Simulation summary

## TiSi2(010) [Fddd]/BiI3(0001) [R-3] stack
r2SCAN+rVV10 with HSE06 band edges results
remark: this method failed a lab check: a barrier's change between two metals on one substrate
φBn: -0.0277 eV
φBp: 2.03 eV